| Crystal | Symmetry | Method | Result |
|---|---|---|---|
| NbNiP | Pnma, orthorhombic | DFT-r2SCAN | bulk modulus 234 GPa |
| NiAuF6 | P-1, triclinic | r2SCAN+U | volume 13 Å³ per atom |
| RuOF2 | Pm, monoclinic | r2SCAN+rVV10 | largest atomic moment 0.94 μB; magnetisation 0.00 T; lead of parallel spins over the best other order -154 meV per magnetic atom |
| Ba2Yb2Bi2O | I4/mmm | r2SCAN+rVV10 | formation energy -1.8 eV per atom |